{"compound": "low-density a-InGaZnO4 (ρ = 5.53 g/cm³)", "system": "O atom (of those within 4 Å) whose 1s level changes most at an O vacancy (charge +2)", "method": "r2SCAN", "remark": "such values missed their lab check; a learned potential made the glass; some sites include a lasting rearrangement of the glass", "size of the quadrupole coupling C_Q of ¹⁷O (mean over the 4 sites where it's bonded to 1 In, 1 Ga and 1 Zn) [MHz]": 4.75, "size of the quadrupole coupling C_Q of ¹⁷O (mean over the 4 sites where it's bonded to 1 In, 1 Ga and 2 Zn) [MHz]": 3.20}
{"compound": "amorphous oxide with a metal composition of In:Ga:Zn = 10:1:1", "system": "O atom (of those within 4 Å) whose 1s level changes most at interstitial H (charge -1)", "method": "HSE06 on r²SCAN geometries", "remark": "such values missed their lab check; a learned potential made the glass; some sites include a lasting rearrangement of the glass; most sites probably have a lower form", "size of the quadrupole coupling C_Q of ¹⁷O (mean over 15 sites) [MHz]": 3.54, "size of the quadrupole coupling C_Q of ¹⁷O (lowest of 15 sites) [MHz]": 1.43, "size of the quadrupole coupling C_Q of ¹⁷O (highest of 15 sites) [MHz]": 5.80, "scatter (1σ) of the size of the quadrupole coupling C_Q of ¹⁷O (over 15 sites) [MHz]": 1.39, "size of the quadrupole coupling C_Q of ¹⁷O (mean over the 6 sites where it's bonded to 3 In) [MHz]": 4.52, "size of the quadrupole coupling C_Q of ¹⁷O (mean over the 4 sites where it's bonded to 3 In and 1 Ga) [MHz]": 2.99}
{"compound": "amorphous oxide with a metal composition of In:Ga:Zn = 1:2:1", "system": "hydroxyl's O at an O vacancy holding two H (charge +2)", "method": "r2SCAN", "remark": "such values missed their lab check; a learned potential made the glass; some sites include a lasting rearrangement of the glass", "size of the quadrupole coupling C_Q of ¹⁷O (mean over 4 sites) [MHz]": 6.09, "size of the quadrupole coupling C_Q of ¹⁷O (lowest of 4 sites) [MHz]": 5.33, "size of the quadrupole coupling C_Q of ¹⁷O (highest of 4 sites) [MHz]": 6.78, "scatter (1σ) of the size of the quadrupole coupling C_Q of ¹⁷O (over 4 sites) [MHz]": 0.59}
{"compound": "am-Ga2O3", "system": "O atom (of those within 4 Å) whose 1s level changes most at an O vacancy holding one H (charge -1; with two electrons trapped on metals)", "method": "LAK on r²SCAN geometries", "remark": "such values missed their lab check; a learned potential made the glass; some sites include a lasting rearrangement of the glass; most sites are probably less stable than at charge +1", "size of the quadrupole coupling C_Q of ¹⁷O (mean over 12 sites) [MHz]": 4.82, "size of the quadrupole coupling C_Q of ¹⁷O (lowest of 12 sites) [MHz]": 2.80, "size of the quadrupole coupling C_Q of ¹⁷O (highest of 12 sites) [MHz]": 7.04, "scatter (1σ) of the size of the quadrupole coupling C_Q of ¹⁷O (over 12 sites) [MHz]": 1.10}
{"compound": "amorphous oxide with a metal composition of In:Ga:Zn = 4:1:1", "system": "O atom (of those within 4 Å) whose 1s level changes most at an O vacancy holding one H (charge -1; with two electrons trapped on metals)", "method": "LAK on r²SCAN geometries", "remark": "such values missed their lab check; a learned potential made the glass; most sites may ionize in a larger cell; some sites aren't minima in HSE06; some sites include a lasting rearrangement of the glass; most sites are probably less stable than at charge +1", "size of the quadrupole coupling C_Q of ¹⁷O (mean over 10 sites) [MHz]": 3.29, "size of the quadrupole coupling C_Q of ¹⁷O (lowest of 10 sites) [MHz]": 0.90, "size of the quadrupole coupling C_Q of ¹⁷O (highest of 10 sites) [MHz]": 5.45, "scatter (1σ) of the size of the quadrupole coupling C_Q of ¹⁷O (over 10 sites) [MHz]": 1.40}
{"compound": "amorphous oxide with a metal composition of In:Ga:Zn = 2:2:1", "system": "hydroxyl's O at interstitial H (charge -1; with two electrons trapped on metals)", "method": "r2SCAN", "remark": "such values missed their lab check; a learned potential made the glass; some sites may ionize in a larger cell; some sites aren't minima in HSE06; some sites include a lasting rearrangement of the glass; most sites are probably less stable than at charge +1", "size of the quadrupole coupling C_Q of ¹⁷O (mean over 32 sites) [MHz]": 5.34, "size of the quadrupole coupling C_Q of ¹⁷O (lowest of 32 sites) [MHz]": 1.76, "size of the quadrupole coupling C_Q of ¹⁷O (highest of 32 sites) [MHz]": 7.24, "scatter (1σ) of the size of the quadrupole coupling C_Q of ¹⁷O (over 32 sites) [MHz]": 1.11, "size of the quadrupole coupling C_Q of ¹⁷O (mean over the 4 sites where it's bonded to 2 In) [MHz]": 5.81, "size of the quadrupole coupling C_Q of ¹⁷O (mean over the 4 sites where it's bonded to 2 In and 1 Ga) [MHz]": 5.62}
{"compound": "amorphous In-Ga-Zn oxide (In:Ga:Zn = 1:3:6)", "system": "O atom (of those within 4 Å) whose 1s level changes most at an O vacancy (charge +2)", "method": "LAK on r²SCAN geometries", "remark": "such values missed their lab check; a learned potential made the glass; some sites aren't minima in HSE06; some sites include a lasting rearrangement of the glass", "size of the quadrupole coupling C_Q of ¹⁷O (mean over 17 sites) [MHz]": 3.58, "size of the quadrupole coupling C_Q of ¹⁷O (lowest of 17 sites) [MHz]": 1.48, "size of the quadrupole coupling C_Q of ¹⁷O (highest of 17 sites) [MHz]": 5.88, "scatter (1σ) of the size of the quadrupole coupling C_Q of ¹⁷O (over 17 sites) [MHz]": 1.25, "size of the quadrupole coupling C_Q of ¹⁷O (mean over the 3 sites where it's bonded to 2 Ga and 1 Zn) [MHz]": 4.59, "size of the quadrupole coupling C_Q of ¹⁷O (mean over the 3 sites where it's bonded to 1 In, 1 Ga and 1 Zn) [MHz]": 4.66}
{"compound": "amorphous indium gallium oxide with an atomic In:Ga ratio of 3:1", "system": "O atom (of those within 4 Å) whose 1s level changes most at an O vacancy holding two H (charge 0)", "method": "HSE06 on r²SCAN geometries", "remark": "such values missed their lab check; a learned potential made the glass", "size of the quadrupole coupling C_Q of ¹⁷O (mean over 4 sites) [MHz]": 3.40, "size of the quadrupole coupling C_Q of ¹⁷O (lowest of 4 sites) [MHz]": 2.31, "size of the quadrupole coupling C_Q of ¹⁷O (highest of 4 sites) [MHz]": 5.92, "scatter (1σ) of the size of the quadrupole coupling C_Q of ¹⁷O (over 4 sites) [MHz]": 1.70}
{"compound": "amorphous oxide with a metal composition of In:Ga:Zn = 5:1:3", "system": "hydroxyl's O at interstitial H (charge -1; with two electrons trapped on metals)", "method": "LAK on r²SCAN geometries", "remark": "such values missed their lab check; a learned potential made the glass; most sites may ionize in a larger cell; some sites aren't minima in HSE06; most sites include a lasting rearrangement of the glass; most sites are probably less stable than at charge +1", "size of the quadrupole coupling C_Q of ¹⁷O (mean over 16 sites) [MHz]": 4.83, "size of the quadrupole coupling C_Q of ¹⁷O (lowest of 16 sites) [MHz]": 1.85, "size of the quadrupole coupling C_Q of ¹⁷O (highest of 16 sites) [MHz]": 6.76, "scatter (1σ) of the size of the quadrupole coupling C_Q of ¹⁷O (over 16 sites) [MHz]": 1.10, "size of the quadrupole coupling C_Q of ¹⁷O (mean over the 6 sites where it's bonded to 2 In and 1 Zn) [MHz]": 4.77, "size of the quadrupole coupling C_Q of ¹⁷O (mean over the 3 sites where it's bonded to 3 In) [MHz]": 5.08}
{"compound": "amorphous indium zinc oxide with an atomic In:Zn ratio of 1:3", "system": "O atom (of those within 4 Å) whose 1s level changes most at an O vacancy (charge 0)", "method": "LAK on r²SCAN geometries", "remark": "such values missed their lab check; a learned potential made the glass; most sites may ionize in a larger cell; some sites aren't minima in HSE06; some sites include a lasting rearrangement of the glass", "size of the quadrupole coupling C_Q of ¹⁷O (mean over 16 sites) [MHz]": 2.36, "size of the quadrupole coupling C_Q of ¹⁷O (lowest of 16 sites) [MHz]": 0.77, "size of the quadrupole coupling C_Q of ¹⁷O (highest of 16 sites) [MHz]": 3.91, "scatter (1σ) of the size of the quadrupole coupling C_Q of ¹⁷O (over 16 sites) [MHz]": 0.74, "size of the quadrupole coupling C_Q of ¹⁷O (mean over the 3 sites where it's bonded to 3 In and 1 Zn) [MHz]": 2.28, "size of the quadrupole coupling C_Q of ¹⁷O (mean over the 8 sites where it's bonded to 1 In and 3 Zn) [MHz]": 2.25}
{"compound": "amorphous oxide with a metal composition of In:Ga:Zn = 3:1:1", "system": "hydroxyl's O at interstitial H (charge +1)", "method": "r2SCAN", "remark": "such values missed their lab check; a learned potential made the glass; some sites include a lasting rearrangement of the glass", "size of the quadrupole coupling C_Q of ¹⁷O (mean over 16 sites) [MHz]": 5.51, "size of the quadrupole coupling C_Q of ¹⁷O (lowest of 16 sites) [MHz]": 3.62, "size of the quadrupole coupling C_Q of ¹⁷O (highest of 16 sites) [MHz]": 6.94, "scatter (1σ) of the size of the quadrupole coupling C_Q of ¹⁷O (over 16 sites) [MHz]": 0.95}